Calculated properties

amorphous Ga-Zn oxide (Ga:Zn = 2:1), O atom (bonded to 1 Ga and 2 Zn; 1.60 Å from the defect) at an O vacancy holding two H (charge +2; as one H on metal and a hydroxyl; the missing O was bonded to 2 Ga and 2 Zn; nearest metals Ga at 1.7 Å, Ga at 2.3 Å, Zn at 2.4 Å, Zn at 2.5 Å and Ga at 3.5 Å) by r²SCAN (remark: not checked against measurements; a learned potential made the glass; without the cell's charged background, about 0.2 eV higher per unit of positive charge; with the core hole its sign may differ) -> initial-state ΔBE(O 1s) vs. the O mean in the defect-free film -0.42 eV, O 1s binding energy shift without final-state effects, relative to the same atom in the absence of the defect 0.69 eV
amorphous In-Ga-Zn-O (In:Ga:Zn = 2:1:3), O atom (bonded to 2 In and 2 Zn; to 1 In and 2 Zn without the defect; 2.90 Å from the defect) at interstitial H (charge -1; as H on metal; nearest metals Zn at 1.7 Å, In at 1.9 Å, Zn at 2.9 Å, Zn at 3.4 Å and Ga at 3.5 Å) by r²SCAN (remark: not checked against measurements; a learned potential made the glass; usually not the lowest form at this charge; includes a lasting rearrangement of the glass; without the cell's charged background, about 0.2 eV higher per unit of positive charge; with the core hole its sign may differ) -> initial-state ΔBE(O 1s) vs. the O mean in the defect-free film 0.34 eV, O 1s binding energy shift without final-state effects, relative to the same atom in the absence of the defect 0.44 eV
a-Ga-Zn-O (cation ratio Ga:Zn = 5:1), O atom (bonded to 3 Ga; 2.68 Å from the defect) at interstitial H (charge -1; as H on metal; nearest metals Zn at 1.7 Å, Ga at 1.7 Å, Zn at 2.8 Å, Ga at 3.1 Å and Ga at 3.1 Å) by r²SCAN (remark: not checked against measurements; a learned potential made the glass; usually not the lowest form at this charge; without the cell's charged background, about 0.2 eV higher per unit of positive charge; with the core hole its sign may differ) -> initial-state ΔBE(O 1s) vs. the O mean in the defect-free film -0.34 eV, O 1s binding energy shift without final-state effects, relative to the same atom in the absence of the defect -0.31 eV
amorphous In-Ga oxide (In:Ga = 2:1), O atom (neighbours In at 2.14 Å (which has 6 O), In at 2.16 Å (5 O), In at 2.17 Å (6 O), In at 2.27 Å (5 O); 2.53 Å from the defect) at an O vacancy holding two H (charge 0; as two H on metals; the missing O was bonded to 1 In and 2 Ga; nearest metals Ga at 2.0 Å, Ga at 2.1 Å, In at 2.4 Å, In at 2.9 Å and Ga at 3.6 Å) by r²SCAN (remark: not checked against measurements; a learned potential made the glass; with the core hole its sign may differ) -> initial-state ΔBE(O 1s) vs. the O mean in the defect-free film 0.08 eV, O 1s binding energy shift without final-state effects, relative to the same atom in the absence of the defect -0.30 eV
amorphous InGaZnO4 with a low mass density of 4.75 g cm⁻³, O atom (bonded to 1 In, 1 Ga and 1 Zn; 3.16 Å from the defect) at an O vacancy (charge 0; the missing O was bonded to 2 In and 1 Ga; nearest metals In at 1.5 Å, Ga at 1.7 Å, Zn at 2.5 Å, In at 2.7 Å and Ga at 3.0 Å) by r²SCAN (remark: not checked against measurements; a learned potential made the glass; includes a lasting rearrangement of the glass; with the core hole its sign may differ) -> initial-state ΔBE(O 1s) vs. the O mean in the defect-free film 0.05 eV, O 1s binding energy shift without final-state effects, relative to the same atom in the absence of the defect -0.16 eV
a-In-Ga-O (cation ratio In:Ga = 1:1), O atom (bonded to 1 In and 2 Ga; 2.79 Å from the defect) at interstitial H (charge -1; as H on metal; nearest metals Ga at 1.5 Å, Ga at 2.6 Å, Ga at 2.9 Å, In at 2.9 Å and Ga at 3.0 Å) by r²SCAN (remark: not checked against measurements; a learned potential made the glass; usually not the lowest form at this charge; includes a lasting rearrangement of the glass; without the cell's charged background, about 0.2 eV higher per unit of positive charge; with the core hole its sign may differ) -> initial-state ΔBE(O 1s) vs. the O mean in the defect-free film -0.11 eV, O 1s binding energy shift without final-state effects, relative to the same atom in the absence of the defect 0.25 eV
amorphous Ga2O3 (a-Ga2O3), O atom (bonded to 3 Ga; 3.25 Å from the defect) at interstitial H (charge +1; as a hydroxyl; nearest metals Ga at 2.3 Å, Ga at 2.4 Å, Ga at 2.4 Å, Ga at 2.5 Å and Ga at 2.9 Å) by r²SCAN (remark: not checked against measurements; a learned potential made the glass; without the cell's charged background, about 0.2 eV higher per unit of positive charge; with the core hole its sign may differ) -> initial-state ΔBE(O 1s) vs. the O mean in the defect-free film -0.34 eV, O 1s binding energy shift without final-state effects, relative to the same atom in the absence of the defect 0.10 eV
amorphous In-Ga-Zn-O (In:Ga:Zn = 2:3:1), O atom (bonded to 2 Ga and 2 Zn; 3.03 Å from the defect) at an O vacancy holding two H (charge 0; as two H on metals; the missing O was bonded to 2 In and 2 Ga; nearest metals Ga at 2.2 Å, In at 2.3 Å, In at 2.4 Å, Ga at 2.5 Å and In at 3.4 Å) by r²SCAN (remark: not checked against measurements; a learned potential made the glass; with the core hole its sign may differ) -> initial-state ΔBE(O 1s) vs. the O mean in the defect-free film 0.57 eV, O 1s binding energy shift without final-state effects, relative to the same atom in the absence of the defect -0.07 eV
a-In-Zn-O (cation ratio In:Zn = 2:1), O atom (bonded to 3 In and 1 Zn; 2.74 Å from the defect) at an O vacancy holding one H (charge -1; as H on metal; the missing O was bonded to 3 In; nearest metals In at 1.8 Å, In at 2.1 Å, In at 2.7 Å, In at 3.5 Å and In at 3.6 Å) by r²SCAN (remark: not checked against measurements; a learned potential made the glass; it may ionize in a larger cell; metals trap two of the electrons, and in HSE06 such forms are almost never as stable as charge +1; without the cell's charged background, about 0.2 eV higher per unit of positive charge; with the core hole its sign may differ) -> initial-state ΔBE(O 1s) vs. the O mean in the defect-free film -0.20 eV, O 1s binding energy shift without final-state effects, relative to the same atom in the absence of the defect 0.00 eV
a-Ga-Zn-O (cation ratio Ga:Zn = 1:1), O atom (bonded to 1 Ga and 3 Zn; 3.12 Å from the defect) at an O vacancy holding one H (charge +1; as H on metal; the missing O was bonded to 1 Ga and 2 Zn; nearest metals Zn at 1.7 Å, Zn at 2.0 Å, Ga at 2.9 Å, Ga at 3.0 Å and Ga at 3.4 Å) by r²SCAN (remark: not checked against measurements; a learned potential made the glass; without the cell's charged background, about 0.2 eV higher per unit of positive charge; with the core hole its sign may differ) -> initial-state ΔBE(O 1s) vs. the O mean in the defect-free film -0.22 eV, O 1s binding energy shift without final-state effects, relative to the same atom in the absence of the defect -0.04 eV
amorphous In-Ga-Zn oxide (In:Ga:Zn = 1:4:1), O atom (bonded to 2 In and 2 Zn; 2.97 Å from the defect) at interstitial H (charge -1; as a hydroxyl; nearest metals Ga at 2.4 Å, In at 2.4 Å, Ga at 2.5 Å, Zn at 2.6 Å and Ga at 2.7 Å) by r²SCAN (remark: not checked against measurements; a learned potential made the glass; metals trap two of the electrons, and in HSE06 such forms are almost never as stable as charge +1; without the cell's charged background, about 0.2 eV higher per unit of positive charge; with the core hole its sign may differ) -> initial-state ΔBE(O 1s) vs. the O mean in the defect-free film -0.07 eV, O 1s binding energy shift without final-state effects, relative to the same atom in the absence of the defect -0.26 eV
a-In-Ga-O (cation ratio In:Ga = 1:2), O atom (bonded to 1 In and 2 Ga; 2.52 Å from the defect) at an O vacancy holding one H (charge -1; as H on metal; the missing O was bonded to 2 In and 1 Ga; nearest metals In at 1.9 Å, In at 1.9 Å, Ga at 1.9 Å, In at 3.3 Å and Ga at 3.5 Å) by r²SCAN (remark: not checked against measurements; a learned potential made the glass; metals trap two of the electrons, and in HSE06 such forms are almost never as stable as charge +1; without the cell's charged background, about 0.2 eV higher per unit of positive charge; with the core hole its sign may differ) -> initial-state ΔBE(O 1s) vs. the O mean in the defect-free film 0.12 eV, O 1s binding energy shift without final-state effects, relative to the same atom in the absence of the defect -0.23 eV
a-In-Ga-O (cation ratio In:Ga = 1:5), O atom (bonded to 1 In and 2 Ga; 2.77 Å from the defect) at an O vacancy (charge 0; the missing O was bonded to 3 Ga; nearest metals Ga at 1.4 Å, Ga at 1.6 Å, Ga at 2.8 Å, Ga at 3.2 Å and Ga at 3.4 Å) by r²SCAN (remark: not checked against measurements; a learned potential made the glass; with the core hole its sign may differ) -> initial-state ΔBE(O 1s) vs. the O mean in the defect-free film -0.22 eV, O 1s binding energy shift without final-state effects, relative to the same atom in the absence of the defect -0.29 eV
amorphous In2O3, O atom (of a hydroxyl; neighbours In at 2.23 Å (which has 7 O), In at 2.24 Å (6 O), In at 2.52 Å (5 O); H at 0.967 Å; 0.97 Å from the defect) at interstitial H (charge -1; as a hydroxyl; nearest metals In at 2.5 Å, In at 2.7 Å, In at 2.9 Å, In at 2.9 Å and In at 3.1 Å) by r²SCAN (remark: not checked against measurements; a learned potential made the glass; the structure isn't a minimum in HSE06; it may ionize in a larger cell; metals trap two of the electrons, and in HSE06 such forms are almost never as stable as charge +1; without the cell's charged background, about 0.2 eV higher per unit of positive charge; with the core hole its sign may differ) -> initial-state ΔBE(O 1s) vs. the O mean in the defect-free film 0.51 eV, O 1s binding energy shift without final-state effects, relative to the same atom in the absence of the defect 0.71 eV
amorphous In-Ga-Zn-O (In:Ga:Zn = 2:1:1), O atom (bonded to 2 In and 2 Zn; 2.58 Å from the defect) at an O vacancy with one H 2.6 Å away (charge -1; as H on metal; the missing O was bonded to 1 In, 1 Ga and 2 Zn; the metals nearest to the vacant site are Ga at 1.6 Å, In at 1.7 Å, Zn at 2.2 Å, Zn at 2.3 Å and Zn at 3.6 Å) by r²SCAN (remark: not checked against measurements; a learned potential made the glass; metals trap two of the electrons, and in HSE06 such forms are almost never as stable as charge +1; without the cell's charged background, about 0.2 eV higher per unit of positive charge; with the core hole its sign may differ) -> initial-state ΔBE(O 1s) vs. the O mean in the defect-free film -0.15 eV, O 1s binding energy shift without final-state effects, relative to the same atom in the absence of the defect -0.23 eV
amorphous In-Ga-Zn oxide (In:Ga:Zn = 10:1:1), O atom (neighbours In at 2.11 Å (which has 4 O), In at 2.16 Å (5 O), In at 2.30 Å (5 O), In at 2.42 Å (6 O)), defect-free, quenched sample 6 by r²SCAN (remark: not checked against measurements; a learned potential made the glass) -> initial-state ΔBE(O 1s) vs. the O mean in the defect-free film 0.62 eV